Computed values

compound  symmetry  method  Sn–neighbour distance averaged over the 3 closest atoms [Å]
Au2SnBi2  P21/m  PBEsol  2.767
CdSn₂ZnO₄  Pm, No. 6  HSE06  2.103